Calculated properties

* ZrCuSiP (space group P4/nmm), (100) surface, 5.3 Å film: GGA-PBEsol surface formation energy 2.10 J/m2